## reaction CoCp(CO)2* → Co(cyclo[CCHCHCHCH])(CO)2* + H* on Si-terminated CoSi2(111) precovered with 6.1 Co per nm², supercell area of 1.49 nm²
harmonic transition-state theory on rev-vdW-DF2 results
remark: this method missed its lab check on clean surfaces' barriers; an adsorbed state may be short-lived; it may split as it lands; may be too fast, as any rise to the separated fragments isn't counted
base-10 logarithm of the forward reaction rate constant in s⁻¹ at 200 °C: 6.0
base-10 logarithm of the forward reaction rate constant in s⁻¹ at 300 °C: 7.2
base-10 logarithm of the forward reaction rate constant in s⁻¹ at 400 °C: 8.0

## tetragonal Ti2N (dititanium nitride) [P42/mnm, #136], interstitial sulfur diffusion, kick-out configuration with S in place of N at the energy minimum, taken at the highest saddle for 3D migration, with 6 Ti and 1 N around S and host N away from the lattice positions
r2SCAN results
remark: rough, from a coarse k-mesh
relaxation volume ΔV_rel: 16.6 Å³

## h-BN [P63/mmc], N on B's site next to a vacancy of B, at the measured lattice, charge -2, spin 1/2, about C1 symmetry, nucleus: B with 3 N at 1.43 to 1.47 Å, 2.46 Å from the atom with the most spin
PBEsol on HSE06 geometries results
a_iso(¹¹B): -1.50 MHz
¹¹B anisotropic hyperfine constant b (A∥ = a + 2b): 0.45 MHz
¹¹B quadrupolar coupling constant CQ: 3.17 MHz
integrated spin magnetization in the atom's Voronoi volume: 0.009 electrons

## pristine monoclinic HfO2(-111), recoil ejection of Hf from the surface, kick along the outward normal to the Hf atom, which has 6 Hf-O bonds to the surface and lies 0.91 Å below the highest atom, 1.31 nm² cell at 0 K, one trajectory after a recoil of 17.38 eV, the departing fragment being the kicked atoms with any ligands that hung on them, less any that have broken away
r2SCAN molecular dynamics results
kinetic energy associated with the fragment's normal velocity at 143.48 fs: 1.46 eV
kinetic energy associated with the fragment's normal velocity at 187.42 fs: 0.79 eV
kinetic energy associated with the fragment's normal velocity at 246.3 fs: 0.54 eV

## amorphous In-Ga-Zn-O (In:Ga:Zn = 1:4:1), O atom (bonded to 3 In and 1 Ga at 1.91 to 2.41 Å), quenched structure 4, no defects
r2SCAN with semicore states results
remark: such values missed their lab check; a learned potential made the glass
nuclear quadrupole coupling constant C_Q of ¹⁷O: -2.11 MHz

## amorphous Ga-Zn-O with Ga:Zn = 2:1, O atom (bonded to 3 Ga at 1.88 to 1.94 Å), quenched structure 6, no defects
LAK on r2SCAN geometries results
remark: such values missed their lab check; a learned potential made the glass
nuclear quadrupole coupling constant C_Q of ¹⁷O: 5.54 MHz

## O at the Σ5 (310)[001] symmetric tilt grain boundary in fcc Au, one solute atom per 0.54 nm²
RPBE results
remark: only its sign in r2SCAN was checked against measurements; may depend strongly on the coverage
Rice-Wang strengthening energy per solute atom (positive = strengthening, negative = embrittling), solute in its most stable site on either fracture surface: -0.84 eV

## InP (indium(III) phosphide), gallium dopant on a phosphorus site, net charge +3, electron spin 1/2, roughly Cs local symmetry
r2SCAN on HSE06 geometries results
remark: this charge is never the stable one
total spin population on the Ga atoms: 0.27 electrons
total spin population on the In atoms: 0.34 electrons
total spin population on the P atoms: 0.40 electrons